Computed values

W2GeSi3 (Immm, orthorhombic), (010) face, 11.9 Å thick layer by DFT-HSE06 -> calculated band gap 0.00 eV